We ran r²SCAN+rVV10 on layered hexagonal (held flat) AlN with Mg on 25% of the cation sites and Hf on 25% of the cation sites, with the dopants filling whole columns along c (Al24Mg12Hf12N48 supercell, cell shape and volume relaxed to zero stress) and found that its average Bader charge of Al is 2.51 e, its average Bader charge of Mg is 1.71 e, its average Bader charge of Hf is 2.35 e and its average Bader charge of N is -2.27 e.